Calculated properties

Calculations on the (0001) Ti4VGe3 surface (P-31m) with r²SCAN yield a r2SCAN molecular adsorption energy of N2 of -1.64 eV. With r²SCAN, we obtain for the (20-21) Zr6N surface (P-31m) a surface energy γ of 1.93 J/m^2. Calculations on Ag2HgSiTeS3 (Cm) with r2SCAN+rVV10 yield a volume of 23.7 Å^3/atom. With RPBE, we obtain for the (001) surface of La3Mn4Sn4 (Immm) (slab: large) a nitrogen adsorption energy calculated with the RPBE functional of -1.88 eV, an oxygen adsorption energy calculated with the RPBE functional of -2.65 eV and a RPBE adsorption energy difference E_ads(N) − E_ads(O) of 0.767 eV. Calculations on C4H4I2 (P-1) with CCSD(T) on pairs of molecules (with Hartree-Fock, MP2 and D4 for the rest) yield a lattice energy at the CCSD(T) level of 86.1 kJ/mol. With r²SCAN, we obtain for NdZnGa (P63mc) a formation enthalpy of -0.65 eV atom⁻¹. With r2SCAN+rVV10, we obtain for the (001) surface of NaAlMo2O8 (C2/c) an E_vac − E_CBM (semilocal DFT) of 2.87 eV and an ionisation energy I at the semilocal level of 7.11 eV. With RPBE, we obtain for the (10-10) surface of 2H-BaCoO3 (P63/mmc) a hydrogen adsorption energy calculated with the RPBE functional of -0.94 eV, a RPBE-calculated adsorption energy E_ads for CH3 of 0.64 eV and a RPBE adsorption energy difference ΔE_H − ΔE_CH3 of -1.58 eV. With r²SCAN, we obtain for a neutral N-site vacancy (VN) in Zr5CN4 (R-3m) a change in net spin moment caused by a single vacancy of 0.00 μB. Calculations on La2SiO5 (P21/c) with r²SCAN yield a fully quasi-harmonic mean linear thermal expansivity at T = 300 K computed with r2SCAN of 5.9 ×10⁻⁶ K⁻¹, a degree of cancellation of the positive thermal expansivity contribution by negative-γ phonon modes at T = 300 K (r2SCAN meta-GGA) of 13 %, a minimum eigenvalue of the thermal expansion tensor at T = 300 K calculated with r2SCAN of -1.7 ×10⁻⁶ K⁻¹ and a maximum coefficient of linear thermal expansion in any direction at 300 K (r2SCAN) of 11.0 ×10⁻⁶ K⁻¹. Calculations on YPd5Al2 (I4/mmm) with r²SCAN yield a net spin moment of 0.00 μB per atom. Calculations on an interstitial H atom (H_i) in α-niobium(IV) oxide with the study of a defect (r2SCAN, against HSE06's band edges) yield a formation energy of the defect with the Fermi level at mid-gap, under growth conditions that favour it of 1.49 eV.